Calculated properties

Q: What does r2SCAN+rVV10 give for Mo(110) on LiNbO3(11−20) (lithium niobate structure) (remark: this method failed a lab check: a work of adhesion's change between two substrates)?
A: The work of separation is 2.19 J/m², the work of adhesion (at most twice the metal's surface energy) is 2.19 J/m² and the contact angle is 111 degrees.

Task: estimate the r2SCAN+rVV10 result for Pm3̄m YbIn(100) on Pm3̄m HfRu(100).
Answer: work of separation 3.59 J/m², shortest distance across 2.72 Å and contact potential 0.130 eV

Task: estimate the r2SCAN+rVV10 result for Pm3̄m YMg(110) on F4̄3m CdTe(110) (remark: this method failed a lab check: work of separation).
Answer: work of separation 1.56 J/m²

Q: What does r2SCAN give for S3 Se1 Zn4 (P4̄3m, No. 215) (partner: Ag(001), face: (1 0 0))?
A: The work of adhesion to Ag(001) by r2SCAN is 0.53 J/m² and the wetting ratio with Ag(001) by r2SCAN is 0.26.